Simulation summary

MoP [P-6m2], Cr migration by the vacancy mechanism, on Mo's site, paired with a vacancy of Mo / optB86b-vdW on r2SCAN geometries / local magnetic moment on Cr in the transition state: 0 Bohr magnetons
TiSi₂ deposition via 4 TiF₄(g) + 6 SiH₂I₂(g) → TiSi₂(s) + 3 TiI₄(g) + 4 SiF₄(g) + 6 H₂(g) / ωB97M-V with measured sublimation enthalpies and rev-vdW-DF2's formation energy of the solid (remark: this method missed its lab check) / enthalpy of reaction at 298 K: -5.55 eV
one B atom on free-standing monolayer 1H-WS2 with two S vacancies, one in each face and as close as they can be / HSE06-D3(BJ) on r2SCAN+rVV10 geometries (remark: r2SCAN+rVV10 missed the one such barrier measured; bonds of the sheet break open; only between two bound sites, not for getting free; leaving the opening costs more; partly strain, at r2SCAN+rVV10's lattice constant) / sheet-crossing barrier E$_{b}$ referenced to the landing site: 0.77 eV
gaseous SnMe2(tBu), name: (tert-butyl)dimethyltin / binary-encounter-Bethe (BEB) theory on G0W0 levels//ωB97X-D3(BJ) (remark: not checked against measurements) / electron energy at which the ionization cross section peaks: 66 eV
GaSb (F-43m) at 6.25% S occupancy of the Sb site (1.1×10²¹ S atoms per cm³), ordered neutral dopants, undoped-host lattice (r2SCAN+rVV10), site sym. -43m / r²SCAN (remark: not checked against measurements) / average distance from S to its nearest neighbors: 2.520 Å / S off-center displacement: 0.00 Å / mean radius R$_{1}$ of the replaced atom's first coordination shell in the dopant-free host: 2.643 Å
Ti(CH$_{3}$)Cl$_{3}$ + AlH(CH$_{3}$)$_{2}$ → TiH(CH$_{3}$)Cl$_{2}$ + Al(CH$_{3}$)$_{2}$Cl (gas-phase ligand exchange) / CCSD(T)//ωB97X-D3(BJ) (remark: not checked against measurements) / heat of reaction ΔH at 298 K: 22.6 kJ/mol
amorphous oxide of Ga and Zn in the atomic ratio 1:2, Ga atom (bonded to 4 O; 3.34 Å from the defect) at an O vacancy (charge +2; the missing O was bonded to 1 Ga and 2 Zn; nearest metals Zn at 2.1 Å, Zn at 2.1 Å, Ga at 2.5 Å, Zn at 2.9 Å and Zn at 3.3 Å) / HSE06 on r2SCAN geometries (remark: such values missed their lab check; a learned potential made the glass; includes a lasting rearrangement of the glass) / ⁷¹Ga quadrupolar coupling constant C_Q: 8.5 MHz
Si on Ga's site with added H near the interface of amorphous Al2O3 on β-Ga2O3(-201), 2.3 Å deep, β-Ga$_{2}$O$_{3}$ side of interface 1 / HISS (remark: one site in one model; its depth differs with its charge; not checked against measurements) / binding energy (positive if bound) relative to a free H atom (Fermi level at the VBM of β-Ga2O3): 6.06 eV / binding energy (positive if bound) relative to a free H atom (Fermi level at mid-gap of β-Ga2O3): 3.38 eV / binding energy (positive if bound) relative to a free H atom (Fermi level at the CBM of β-Ga2O3): 0.71 eV
bare Re(0001), ordered monolayer of the thiol C8H18S (R-SH → RS* + ½ H2, R = octyl), 5.08 molecules per nm², 1 per cell / rev-vdW-DF2 (remark: this kind of calculation missed its lab check; such tilts were far too large) / polar angle of the tail axis measured from the substrate normal: 22 deg
amorphous 2:2:1 indium-gallium-zinc oxide, O atom (neighbours Ga at 1.79 Å (which has 4 O), In at 2.16 Å (5 O), In at 2.21 Å (5 O)), non-defective cell, melt-quench realization 5, spectrum broadened by 1 eV, photon energies calibrated using the experimental ZnO peak / LAK with a full core hole on r2SCAN geometries (remark: not checked against measurements; a learned potential made the glass) / O K-edge XANES peak height (absolute cross section, peak 1 of 3): 0.78 Mb / σ$_{abs}$ at O K-edge peak 2 of 3: 1.11 Mb / O K-edge XANES intensity at the top of peak 3 of 3 (as a cross section): 0.65 Mb
reaction 5 MoCl5(g) + 34/3 SiH3CH3(g) → Mo5Si3(s) + 25/3 SiCl3CH3(g) + 31/2 H2(g) + 3 CH4(g) / optB88-vdW//rev-vdW-DF2 (remark: this method missed its lab check, putting depositions too far uphill) / ΔE$_{elec}$ of reaction: -21.10 eV / Δ$_{r}$G at 200 °C, p$_{i}$ = 1 bar for every gas: -25.68 eV / Δ$_{r}$G at 300 °C, p$_{i}$ = 1 bar for every gas: -26.55 eV / Δ$_{r}$G at 400 °C, p$_{i}$ = 1 bar for every gas: -27.45 eV
pristine GaN (10$\bar{1}$0) facet, O atom (bonded to C, and to Ga of the surface) of intact adsorbed acetylacetone (enol), adsorbed at a surface density of 1.01 × 10¹⁴ per cm² / r2SCAN ΔSCF on r2SCAN+rVV10 geometries (remark: its lab check passed, but had no case like this; at best metastable, as a reacted form is lower) / binding energy E$_{b}$ of the oxygen 1s level with respect to the vacuum level of the surface without adsorbates (calibrated to one measured line): 536.75 eV
amorphous 2:3:1 indium-gallium-zinc oxide, H atom (of a hydroxyl; nearest O at 1.017 and 1.59 Å; its O has Zn at 2.02 Å (which has 4 O), In at 2.19 Å (6 O), In at 2.25 Å (6 O)) at interstitial H (charge +1; as a hydroxyl; nearest metals Ga at 2.5 Å, In at 2.6 Å, Zn at 2.7 Å, In at 2.8 Å and Ga at 2.8 Å) / r²SCAN (remark: such values missed their lab check, which had only other elements; a learned potential made the glass) / ²H QCC (C_Q): 0.156 MHz / EFG asymmetry parameter η: 0.06
aqueous cleavage of the Si-H bond of SiH-H on an edge of a ten-atom cage cut from silicon and capped with H, as on a (100) face (a cluster model of silicon) by water (helped by NH3), extra explicit waters: 3, etchant: 1 M, mechanism: associative / r2SCAN-D4/SMD//B3LYP-D4 (remark: this method missed its lab check) / free energy of the pre-reaction complex with respect to the isolated reactants at 25 °C: 27.0 kJ/mol / Gibbs free energy difference ΔG at 25 °C of transition state 1 (Si-O formation accompanied by H transfer) with respect to the sum of the isolated reactants: 70.2 kJ/mol / G$_{rel}$ of the intermediate (adduct, 25 °C, separated reactants as reference): 52.0 kJ/mol / Gibbs free energy of TS2 (Si–H bond cleavage with H transfer) relative to the separated reactants at 25 °C: 79.4 kJ/mol / relative Gibbs energy of the post-reaction complex (25 °C, separated reactants as zero): -38.2 kJ/mol
amorphous In-Ga-Zn oxide (In:Ga:Zn = 3:2:1), Ga atom (neighbours O at 1.81, 1.81, 1.86 and 1.94 Å; nearest metal Zn at 3.11 Å; 3.5 Å from the defect) at an O vacancy (charge +2; the missing O was bonded to 1 In and 2 Ga; nearest metals In at 1.9 Å, Ga at 2.2 Å, Ga at 2.7 Å, Ga at 3.4 Å and Ga at 3.5 Å) / HSE06 ΔSCF on r2SCAN geometries (remark: not checked against measurements; a learned potential made the glass; includes a lasting rearrangement of the glass; without the cell's charged background, about 0.2 eV higher per unit of positive charge) / Ga 2p BE shift vs. mean Ga BE of the defect-free film: -0.71 eV
the reaction N2H4* → 2 NH2* on Rh(211) precovered with 5.6 Cl per nm², 1.07 nm² cell / optB88-vdW//rev-vdW-DF2 (remark: the same calculation in rev-vdW-DF2 missed its lab check on clean surfaces' barriers) / intrinsic activation energy of the surface step, from the adsorbed reactant: 0.78 eV / reverse barrier height, E$_{b}$,rev, from products at infinite separation on the surface: 1.57 eV / ΔE$_{TS}$ relative to the clean surface (gas-phase reference for both): 0.30 eV